First-principles data

When MoSnS2Se2 in P2/m, No. 10 is calculated with rev-vdW-DF2, the mean density of states in a window of roughly ±0.2 eV centred on E_F is 0.574 states/eV per atom.
When RePBr in P-6m2, No. 187 is calculated with r2SCAN, the mean density of states in a window of roughly ±0.2 eV centred on E_F is 0.817 states/eV per atom.
When an atomically thin sheet of TaHf3S6Se2 is calculated with PBE, the mean density of states in a window of roughly ±0.2 eV centred on E_F is 0.305 states/eV per atom.
We ran PBE on InAl2Ni in P2/m, No. 10 (remark: doubtful) and found that its mean density of states in a window of roughly ±0.2 eV centred on E_F is 0.288 states/eV per atom.